First-principles data

At the r2SCAN+rVV10 level, a surface O atom (bonded to Ir, and to Hf of the adsorbate; 0.8 Å above the adsorbate-free surface's top heavy atom) beside reacted HfI4 (split into HfI3 (on Ir and O) and I (on Ir)) on p(2×2)-O/Ir(111) (0.25 ML, fcc hollow) (coverage 0.98 per nm²) (remark: other products may be lower) shows a bond length O-Ir of 2.03 Å and a bond length O-Hf (to the adsorbate) of 1.89 Å.